r2SCAN+rVV10 gives the reaction N-SiHCl2* + NH2 → N-SiHCl(NH2)* + Cl (ligand's substitution by a radical; following N-H* + SiHCl3 → N-SiHCl2* + HCl; the grafted Si is bonded to one NH of the surface) on β-Si$_3$N$_4$(0001) with mixed NH$_2$ (6.0 per nm²) and NH (6.0 per nm²) termination (1.50 nm² supercell) a zero-point correction to E$_{TS}$, with the separated reactants as the zero of energy of 0.12 eV and a zero-point energy correction to the reaction energy from the separated reactants to the separated products of 0.16 eV. r2SCAN+rVV10 predicts that the reaction Ge-S + NH3 → Ge-NH2 + H-S of one molecule with one Ge-S bond in GeS$_2$ (amorphous) (attack on the Ge of an GeS3 unit at one 2.15 Å bond chosen for a low saddle point, leaving S shared by 2 Ge with a bridging angle of 105°) (remark: a learned potential made the glass; the highest of 2 saddles) has a change in zero-point energy from the isolated gas molecule and empty glass to the transition state of -0.06 eV.